Simulation summary

compound & space group & system & theory & remark & result \\
\hline
Sc1.875Al0.125Te3 & Fddd & random alloy & r²SCAN+rVV10 & - & ΔE_f -1.4 eV atom⁻¹ \\
La3GaO6 & Cmc21 & O vacancy, site 8b at 0.16 0.01 0.27, in the growth that favours it most & r²SCAN with HSE06 band edges & further charges may be stable & defect formation energy with E_F halfway between the VBM and CBM 0.50 eV \\
ZnSnAsP & I212121 & As vacancy & DD-RSH-CAM & - & (+1/0) donor level above the valence band 0.46 eV; (+1/0) donor level below the conduction band 0.75 eV; (0/-1) acceptor level above the valence band 0.71 eV; (0/-1) acceptor level below the conduction band 0.51 eV \\
YPd2Ge2 & I4/mmm & (001)-oriented surface, terminated by Y over Ge and, on the other side, terminated by Ge over 2 Pd & DFT-r2SCAN & - & average surface energy of the two slab faces 1.35 J m-2; average isotropic surface stress (positive = tensile) 0.6 N/m \\
Cs3Nb2Cl9 & P63/mmc & (10-10) surface, ending in half a plane of CsCl over 2 Cl, CsNb, Cl, 2 Cl, Cl, CsNb, 2 Cl and CsCl & r²SCAN+rVV10 & - & outward relaxation of surface Cl atoms relative to the slab center -0.01 Å; outward relaxation of surface Cs atoms relative to the slab center -0.09 Å \\
Ba2HfO4 & I4/mmm & point defect Nb_Hf & DD-RSH-CAM & - & (+1/0) donor level above the valence band 4.36 eV; (+1/0) donor level below the conduction band 1.73 eV; (0/-1) acceptor level above the valence band 5.29 eV; (0/-1) acceptor level below the conduction band 0.80 eV; (-1/-2) double acceptor level above the valence band 5.86 eV; (-1/-2) double acceptor level below the conduction band 0.23 eV \\
AgCuS (silver copper sulfide) & Pnma & point defect Co_Cu & r²SCAN with HSE06 band edges & - & free-to-bound emission linewidth at 300 K (electron capture in charge state +1) 0.22 eV \\
EuYbH2I2 & P4mm & - & r²SCAN+rVV10 & - & NN Yb–H separation 2.34 Å; NN Eu–H separation 2.41 Å; NN Yb–I separation 3.24 Å; NN Eu–I separation 3.28 Å \\
zinc-blende ZnS & F-43m & C on S's site & r²SCAN with HSE06 band edges & - & free-to-bound emission linewidth at 300 K (hole capture in charge state -2) 0.37 eV \\
luzonite-type InGa3P4 & P-43m & interstitial P, in the growth that favours it most & r²SCAN with HSE06 band edges & - & defect formation energy with E_F halfway between the VBM and CBM 3.35 eV \\
Ba4HfRu3O12 & R-3m & (10-11)-oriented surface, terminated by Hf over Ba, from the bulk band edges & DFT-r2SCAN & - & E_vac − E_CBM 3.3 eV \\
La2OSeF2 & R-3m & point defect Zr_La, 6c site at fractional coordinates (0, 0, 0.13), growth optimized for forming this defect & r²SCAN with HSE06 band edges & further charges may be stable & charge-state +2 formation energy (E_F at the VB maximum) -1.68 eV; charge-state +1 formation energy (E_F at the VB maximum) -1.89 eV; charge-state -1 formation energy (E_F at the VB maximum) 4.52 eV \\